Simulation summary

With r2SCAN, we obtain for PbSi3CGe3 (space group P3m1) an atomic volume of 20.6 A^3/atom. With r2SCAN+D3(BJ), we obtain for HfSnPtS6 (space group P3m1) a ρ_calc of 5.944 g/cm^3, an average nearest-neighbor distance of 2.495 angstrom, a lattice constant a of 3.603 angstrom, a length of lattice vector c of 17.01 angstrom and an average S-site bond length (3 nearest neighbors) of 2.495 angstrom. Calculations on rhombohedral Al4As2NSb (space group R3m) with r2SCAN (remark: doubtful: differences from other cells or methods may come from unequal k-meshes, smearings or other settings) yield a DOS within ~0.2 eV of EF of 0.086 states/eV per atom. With r2SCAN+D3(BJ), we obtain for monoclinic C26H16Se2 (space group P2_1/c) an atomic volume of 10.3 A^3/atom. Calculations on triclinic As7BiO12 (space group P1) with rev-vdW-DF2 yield a me* of 1.10 mₑ. With PET-MAD-S 1.6 (machine-learned potential), we obtain for monoclinic In2MgSe2Te2 (space group C2) a bulk modulus B of 27 GPa. With r2SCAN+D3(BJ), we obtain for rhombohedral aluminum indium sulfide (AlInS3) (space group R3m) a directionally averaged hole effective mass (harmonic mean) of 0.654 mₑ. Calculations on rhombohedral francium potassium silver antimonide (FrK2Ag3Sb2) (space group R-3m) with HSE06 yield an atomic volume of 34.2 A^3/atom.